Simulation summary

When ScCu3In2O6 (C2/m) (-0.75% uniaxial strain along [100]) is calculated with PBE, the a is 11.69 Å, the cell parameter along the b axis is 3.328 Å, the unit cell dimension c is 9.679 Å, the ρ_calc is 5.588 g/cm³, the average nearest-neighbour interatomic distance is 1.928 Å and the shortest Cu nearest-neighbour distance is 1.839 Å. When B2 MgAg (Pm-3m) (+0.75% biaxial strain in the (111) plane) is calculated with PBEsol, the DOS near EF (about ±0.2 eV) is 0.288 states/eV per atom, the average band velocity magnitude at EF is 12.83 10⁵ m/s, the strain energy per atom is 1.077 meV per atom and the mean biaxial stress (tension positive) is 1.291 GPa. We ran PBE on nickel monosilicide (P6_3/mmc, no. 194) (remark: doubtful: it includes the strain energy of another functional's geometry) and found that its energy relative to the Pnma phase is 481.2 meV per atom. When Gd2O2Se (P-3m1) (-0.75% uniaxial strain along [0001]) is calculated with PBE+U, the maximum site-projected spin moment is 6.842 μ_B.